{"formula": "BiCl6Tl", "sg": "P312", "case": "lattice fixed to that of InBiCl6", "xc": "vdW-DF", "remark": "without LO-TO splitting", "highest zone-center phonon [cm⁻¹]": 242}
{"formula": "Pb2Ge3SeTe4", "sg": "Imm2", "xc": "r²SCAN", "remark": "without LO-TO splitting", "highest zone-center phonon [cm⁻¹]": 180}
{"formula": "GaMgScZn", "sg": "Pmmm", "xc": "HISS", "remark": "without LO-TO splitting", "highest zone-center phonon [cm⁻¹]": 289}
{"formula": "Cd2Hg3STe4", "sg": "Cm", "case": "-0.8% uniaxial strain along [010]", "xc": "PET-MAD-S 1.6+D3(BJ) (machine-learned potential)", "remark": "without LO-TO splitting", "highest zone-center phonon [cm⁻¹]": 254}
{"formula": "pyrochlore lutetium titanate", "xc": "GGA-PBEsol", "remark": "without LO-TO splitting", "highest zone-center phonon [cm⁻¹]": 786}
{"formula": "HfS3", "sg": "P21/m", "case": "+3% uniaxial strain along [100], other dimensions held", "xc": "rVV10", "remark": "without LO-TO splitting", "highest zone-center phonon [cm⁻¹]": 493, "expt.": "unstrained HfS3 (P21/m): highest zone-centre phonon = 524 cm⁻¹ (298 K, Ag mode, Raman)"}
{"formula": "AtBa2O6Rb", "sg": "R-3", "xc": "r²SCAN", "remark": "without LO-TO splitting", "highest zone-center phonon [cm⁻¹]": 649}
{"formula": "Ag2RhTi", "sg": "I4/mmm", "case": "under 4.5 GPa pressure", "xc": "HISS", "remark": "without LO-TO splitting", "highest zone-center phonon [cm⁻¹]": 251}
{"formula": "LaPd4Zn", "sg": "Cmmm", "case": "biaxial ε∥ = -3%, (100) plane", "xc": "GGA-PBEsol", "remark": "without LO-TO splitting", "highest zone-center phonon [cm⁻¹]": 277}
{"formula": "Ni3In", "sg": "Pm-3m", "case": "+2% uniaxial strain along [110]", "xc": "MACE-MPA-0 (machine-learned potential)", "remark": "without LO-TO splitting", "highest zone-center phonon [cm⁻¹]": 229}
{"formula": "Ge2In", "sg": "C2/m", "xc": "r²SCAN", "remark": "without LO-TO splitting", "highest zone-center phonon [cm⁻¹]": 124}
{"formula": "ordered Mg0.25Zn0.75S0.75Te0.25", "sg": "Pmn2_1", "xc": "r²SCAN", "remark": "without LO-TO splitting", "highest zone-center phonon [cm⁻¹]": 349}
{"formula": "TaPt5", "sg": "Cmmm", "xc": "r²SCAN", "remark": "without LO-TO splitting", "highest zone-center phonon [cm⁻¹]": 178}
{"formula": "CuSSb", "sg": "C2/m", "case": "under 3 GPa pressure", "xc": "PET-OMAD-S (machine-learned potential)", "remark": "without LO-TO splitting", "highest zone-center phonon [cm⁻¹]": 278}
{"formula": "SrZnAsI", "sg": "R-3m", "case": "on the lattice of CaZnAsI", "xc": "r2SCAN+D3(BJ)", "remark": "without LO-TO splitting", "highest zone-center phonon [cm⁻¹]": 221}
{"formula": "TiTaCN", "sg": "R-3m", "xc": "GGA-PBEsol", "remark": "without LO-TO splitting", "highest zone-center phonon [cm⁻¹]": 713}